r²SCAN predicts that the La-Sc-Ni compound LaScNi₁₇ (R3m) has a saturation magnetisation μ_0M_s of 0.44 T and a spin polarization ratio at the Fermi level of -70 %.

r²SCAN predicts that cerium gadolinium palladium phosphide (CeGdPd₂P₂) (P3̄m1) has a saturation magnetisation μ_0M_s of 0.79 T and a spin polarization ratio at the Fermi level of 70 %.

r²SCAN predicts that the Hf-Ta-Ru compound HfTa₂Ru₃ (Cmmm) has a saturation magnetisation μ_0M_s of 0.11 T and a spin polarization ratio at the Fermi level of 62 %.

r²SCAN gives the Zr-Rh compound Zr₂Rh (Cmcm) a saturation magnetisation μ_0M_s of 0.030 T and a spin polarization ratio at the Fermi level of -10 %.

r²SCAN gives Hf5Zr5Ga6 (Amm2) a saturation magnetisation μ_0M_s of 0.053 T and a spin polarization ratio at the Fermi level of 0.0 %.

r²SCAN predicts that the Co-Rh-Pt compound Co₄RhPt₃ (C2/m) has a saturation magnetisation μ_0M_s of 1.07 T and a spin polarization ratio at the Fermi level of -47 %.

r²SCAN predicts that Ca2CuF6 (P42/mnm) has a saturation magnetisation μ_0M_s of 0.092 T.

r2SCAN+rVV10 predicts that potassium sodium protactinium chloride (KNaPaCl₆) (P3̄1c) has a saturation magnetisation μ_0M_s of 0.042 T.

r²SCAN predicts that chromium titanium nitride (CrTi₄N₅) (I4/mmm) has a saturation magnetisation μ_0M_s of 0.29 T and a spin polarization ratio at the Fermi level of -17 %.

r2SCAN+U predicts that Bi₆CoO₁₆S₂ (C2) has a saturation magnetisation μ_0M_s of 0.096 T.

r2SCAN+U gives NiCr₃O₆H₆Cl₂ (R3̄m) a saturation magnetisation μ_0M_s of 0.58 T.

r²SCAN gives bismuth cadmium rhodium oxide (Bi₂CdRhO₆) (R3) a saturation magnetisation μ_0M_s of 0.085 T and a spin polarization ratio at the Fermi level of -55 %.

r²SCAN predicts that TlCuMnS3 (P21/m) has a saturation magnetisation μ_0M_s of 0.30 T and a spin polarization ratio at the Fermi level of 63 %.

r²SCAN predicts that NiIr2Zn5 (I4/mmm) has a saturation magnetisation μ_0M_s of 0.026 T and a spin polarization ratio at the Fermi level of -5 %.

r²SCAN predicts that Ba4LuRe2O12 (R-3m) has a saturation magnetisation μ_0M_s of 0.043 T and a spin polarization ratio at the Fermi level of 96 %.

r²SCAN gives Sr2PaVS6 (P21/c) a saturation magnetisation μ_0M_s of 0.099 T.

r2SCAN+rVV10 predicts that iron monoantimonide (FeSb) (Pmma) has a saturation magnetisation μ_0M_s of 0.79 T and a spin polarization ratio at the Fermi level of -14 %.

r²SCAN predicts that the La-Y-Mg compound LaYMg (C2/m) has a saturation magnetisation μ_0M_s of 0.047 T and a spin polarization ratio at the Fermi level of 0.0 %.

r²SCAN gives the Ca-Y-Ru compound CaY₃Ru (P2₁/m) a saturation magnetisation μ_0M_s of 0.025 T and a spin polarization ratio at the Fermi level of 10 %.

r²SCAN gives the Ni-Pd-Zn compound Ni₂Pd₃Zn (Cmmm) a saturation magnetisation μ_0M_s of 0.33 T and a spin polarization ratio at the Fermi level of -68 %.

r2SCAN+U+rVV10 gives cesium rubidium vanadium bromide (Cs₃Rb₃VBr₈) (R3̄m) a saturation magnetisation μ_0M_s of 0.054 T.

r²SCAN predicts that Cu₃KP₃O₈F₆ (C2/c) has a saturation magnetisation μ_0M_s of 0.13 T.

r²SCAN predicts that iron cobalt aluminum silicide (FeCoAlSi) (Pmmm) has a saturation magnetisation μ_0M_s of 0.043 T and a spin polarization ratio at the Fermi level of 37 %.

r²SCAN gives CaScIrO6 (P-31c) a saturation magnetisation μ_0M_s of 0.20 T and a spin polarization ratio at the Fermi level of 100 %.